Simulation summary

- LiGeNO [Pmmn]: PBEsol enthalpy of formation -1.1 eV/atom
- Ta₂TiGe₆ [C222]: r2SCAN enthalpy of formation -0.3 eV/atom
- In₄Sb₃N [P4̄3m]: PET-OMAD-S (machine-learned potential) enthalpy of formation 0.1 eV/atom
- ScNaS₂ [P3̄m1]: OFR2 enthalpy of formation -1.9 eV/atom